* Ti(cyclo[CCHCHCHCH])Cl3 adsorbed on Si-terminated C49-TiSi2(021) (axes a < c < b): RPBE//rev-vdW-DF2 (remark: the same calculation in rev-vdW-DF2 missed its lab check) ΔE_form (ref. Ti(s), CH4(g), HCl(g), H2(g)) 2.59 eV
* amorphous form of InGaZnO4, O atom (neighbours Ga at 1.89 Å (which has 3 O), Zn at 1.99 Å (4 O), Zn at 2.01 Å (4 O), Ga at 2.34 Å (5 O); 1.63 Å from the defect) at an O vacancy holding one H (charge -1; as H on metal; the missing O was bonded to 2 Ga and 2 Zn; nearest metals Zn at 2.0 Å, Ga at 2.0 Å, Zn at 2.0 Å, Ga at 2.4 Å and Zn at 3.3 Å): r2SCAN ΔSCF (remark: not checked against measurements; a learned potential made the glass; metals trap two of the electrons, and in HSE06 such forms are almost never as stable as charge +1; without the cell's charged background, about 0.2 eV higher per unit of positive charge) ΔEB(O 1s) with respect to the pristine-film O average -0.63 eV
* freestanding Hf0.5Zr0.5O2 membrane with (001) faces and 6 cation layers, derived from the polar oIII polymorph (Pca2_1), [001] polar axis, Hf and Zr on alternating atomic planes, pristine surfaces identified by the unrelaxed slab's polarization: HSE06 on r2SCAN+rVV10 geometries (remark: not checked against measurements; the film left that phase as it relaxed, and what it became depends on the search) surface excess energy per unit area relative to the parent crystal, averaged over both sides 1.415 J/m^2, total energy relative to the bulk m-phase (P21/c) 456.4 meV per cation, E_vac(P+ face) − E_vac(P− face) -0.05 eV
* the reaction RuO4* → RuO3* + O* on Ru(10-15): harmonic transition-state theory on rev-vdW-DF2 (remark: this method missed its lab check on barriers; it probably has a faster way to split) log10 kf(200 °C) in s⁻¹ 11.9, log10 kf(300 °C) in s⁻¹ 12.1, log10 kf(400 °C) in s⁻¹ 12.2, log₁₀(k_−1/s⁻¹), reverse step, per site with θ = 1 for each reacting adsorbate, T = 300 °C 3.6, base-10 logarithm of the reactive sticking coefficient at 300 °C 0.0
* Si0.5Ge0.5(100), with OH on each dimer's Si and H on its Ge, on alternate sides of the row, band of the Si-O stretch of OH bonded to Si (mixed with the bend of OH bonded to Si; motion of the slab's own bonds; the lower in wavenumber of 2 such; 4 modes per cell), 1.2 nm² cell: r2SCAN+rVV10 (remark: not checked against measurements; this method's intensities are noisy on Si and Ge, and weak ones by twofold or more; one random arrangement of the alloy) out-of-plane IR intensity per cell 310 km/mol
* dangling-bond center As2O≡In• near the interface between HfO2 and an In-terminated InAs(001) substrate, 0.3 Å into the InAs from interface 1, the upper cation-terminated (001) face of InAs against HfO2, total charge +1, reaction: In-H + H on an anion → bare In + H2: HSE (remark: one path at one site in one model; an end point may not be fully relaxed; not checked against measurements) activation energy of the forward reaction 0.83 eV
* cubic SrTiO3, Na_i: r²SCAN distance between Na and its nearest neighbor O in the +1 charge state 2.07 Å
* an adatom of Au on free-standing monolayer SnO: dielectric-dependent range-separated hybrid r2SCAN stable charge state, max. 1 e, q_min (stable charge states) -1 e
* SiI3N(C(CH3)(NCH3))(CH3) adsorbed on Ru/Si-terminated CsCl-type RuSi(110): rev-vdW-DF2 (remark: a lower, chelated state may have been missed) ZPE change on adsorption 0.03 eV, net Bader charge of the adsorbate 0.15 e, adsorption-induced work function change at a coverage of one adsorbate per 1.7 nm² -1.15 eV, highest-frequency harmonic mode of the adsorbate 3065 cm^-1
* the reaction CH3CH2CH2C* → CH3CH2CHC* + H* on W(110): harmonic transition-state theory on optB88-vdW//rev-vdW-DF2 (remark: the same calculation in rev-vdW-DF2 missed its lab check on barriers) log10 kf(200 °C) in s⁻¹ 8.9, log10 kf(300 °C) in s⁻¹ 9.6, log10 kf(400 °C) in s⁻¹ 10.1, log₁₀(k_−1/s⁻¹), reverse step, per site with θ = 1 for each reacting adsorbate, T = 300 °C 8.0
* tetragonal ZrO2, Si_Zr, μi = μi(pure element) for every species: r2SCAN with HSE06 band edges (remark: not checked against measurements) midgap formation energy 3.17 eV, equilibrium charge state for a mid-gap Fermi level 0.00 e
* the aqueous cleavage of the Ge-H bond of GeH3-H by F⁻, 3 further explicit waters, etchant at 1 mol/L, direct path with no adduct: r2SCAN-D4/SMD//B3LYP-D4 (remark: this method missed its lab check) G_rel of the reactant complex (RC) at 25 °C, with the infinitely separated reactants set to zero 29.3 kJ/mol, Gibbs free energy of activation for Ge–F bond formation, Ge–H bond cleavage and H transfer at 25 °C relative to the separated reactants 151.9 kJ/mol, product-complex free energy at 25 °C, referenced to the free reactants 39.4 kJ/mol
* wurtzite AlN, (O_N–H_i) defect complex, charge +1, spin 1/2, about Cs symmetry, nucleus: N with 4 Al at 1.89 to 1.91 Å and 1 H at 2.08 Å, 2.08 Å from the atom with the most spin, mean of 2 alike: HSE (remark: this charge is never the stable one) ¹⁴N isotropic hyperfine coupling constant 15.5 MHz, axial part b of the ¹⁴N hyperfine interaction (A∥ = a_iso + 2b) 4.62 MHz, quadrupolar coupling constant CQ for nitrogen-14 0.44 MHz, quadrupole asymmetry parameter 0.17, N↑ − N↓ in the atom's Voronoi cell 0.084 electrons, s-projected spin magnetization within the atom's PAW sphere 0.006 electrons
* gaseous Ga(NH2)3⁺, doublet, cation of: triamidogallium: ωB97X-D3(BJ) q_Hirshfeld(Ga) 0.71 e, Hirshfeld charge of the most electron-rich amido ligand -0.05 e, most positive Hirshfeld partial charge on a single amido (NH₂) ligand 0.39 e, Hirshfeld spin population on the Ga atom 0.02, min. Hirshfeld spin pop., single NH2 ligand 0.03, max. Hirshfeld spin on one NH2 ligand 0.92
* dissociation of adsorbed WI into adsorbed W and I on Si-terminated tetragonal WSi2(112): rev-vdW-DF2 (remark: this method missed its lab check) reaction barrier measured from the adsorbed reactant 1.55 eV
* amorphous mixed oxide of indium, gallium and zinc in the atomic proportions 3:1:1, O atom (neighbours In at 2.11 Å (which has 6 O), In at 2.13 Å (6 O), In at 2.19 Å (6 O), In at 2.37 Å (6 O)), non-defective cell, melt-quench realization 3: HSE06 ΔSCF on r2SCAN geometries (remark: not checked against measurements; a learned potential made the glass) ΔEB(O 1s) with respect to the pristine-film O average -0.22 eV
* previously adsorbate-free (10-10) face of GaN loaded with 9.1 HF per square nanometer, surface area of 0.99 nm² per cell: r2SCAN+rVV10 (remark: a rebuilt layer, which a real surface needn't reach; from a provisional projection) baseline mean ICOHP per surviving Ga–N back bond, prior to modification, surface Ga that goes on to bond 1 added F -6.31 eV, final-state average ICOHP of the unbroken back bonds to N of surface Ga atoms having 1 added F neighbours -5.80 eV
* Ge interstitial in a-Si3N4, charge q = +2, EF − E_VBM = Eg/2, mean of the per-cell minimum-energy sites: HSE06 on r2SCAN geometries (remark: not checked against measurements; a learned potential made the glass; the guest binds to a flaw of the glass in some cells) solution energy with a gas-phase Ge atom as reference -1.07 eV
* gaseous c-C4F8, name: octafluorocyclobutane: ωB97X-D3(BJ) carbon–fluorine bond length 1.332 Å, length of the C-C bond 1.569 Å
* gas-phase dissociative electron attachment e⁻ + MoMeF4 → MoF4⁻ + CH3: B2GP-PLYP-D3(BJ)//ωB97X-D3(BJ) (remark: not checked against measurements) thermodynamic threshold (T = 0 K) -0.55 eV
* gas-phase reaction InMe(OMe)2 → InMe(OMe) + OMe: PBE0-D3(BJ) (remark: not checked against measurements) bond-breaking enthalpy at 298 K 279.0 kJ/mol, ΔS_rxn at 298 K and 1 bar 167 J/(mol K)
* the reaction TaCp(CO)4(g) + 2 SiH3CH3(g) → TaSi2(s) + 7/3 CH3CCH(g) + 4 CO(g) + 23/6 H2(g): RPBE//rev-vdW-DF2 (remark: this method missed its lab check, putting depositions too far uphill) ΔE_elec of reaction 6.46 eV, free energy change of the reaction at 200 °C, 1 bar of each gas 1.19 eV, free energy change of the reaction at 300 °C, 1 bar of each gas 0.21 eV, free energy change of the reaction at 400 °C, 1 bar of each gas -0.76 eV
* Mo (110), bare, tricarbonyl(cycloheptatriene)molybdenum adsorbed on a full inhibitor layer of aniline (bound by aniline → C6H6N* + ½ H2; 2.6 per nm²), less one molecule per cell,, 1.54 nm² surface unit cell, gas-phase pressure of 10 Pa: transition-state theory on r2SCAN+rVV10 (remark: not checked against measurements; the adsorbed molecule has taken so much charge that it has all but reacted; with estimated vibrations) log₁₀ of the equilibrium fractional surface coverage of the undissociated molecule at 250 °C, reactions excluded 0.0
* amorphous In-Ga-Zn oxide (In:Ga:Zn = 2:2:1), O atom (neighbours Ga at 1.81 Å (which has 4 O), In at 2.01 Å (5 O), Zn at 2.07 Å (4 O)), defect-free, quenched sample 4, 1 eV broadening, energy scale calibrated to ZnO's measured peak: r2SCAN with half a core hole (remark: such values missed their lab check; a learned potential made the glass) O K-edge absorption threshold (taken at a cross-section of 0.25 Mb) 531.34 eV, spectral centroid Ec of the oxygen K-edge absorption in the range 528 to 548 eV 538.81 eV, X-ray absorption peak energy Ep (O K edge, 1st of 2 peaks) 535.3 eV, absorption peak position E_peak at the O K edge (peak 2 of 2) 537.5 eV